We ran HSE06 with spin-orbit coupling where it matters, averaged at 300 K, over all directions on orthorhombic Mg3TeSe2 [Cmcm] (carriers: holes) and found that its mean hole mass in HSE06 is 0.99 mₑ.

We ran r2SCAN+rVV10 on the (001) surface plane of tetragonal KRu4Ga2As2 [I4/mmm] and found that its work function is 1.60 eV.

We ran r2SCANh on monoclinic Ca9Y2O12 [C2/m] and found that its formation energy is -3.31 eV/atom.

We ran r2SCAN on TaGaSn [P4/nmm] and found that its volume is 19.3 Å³/atom.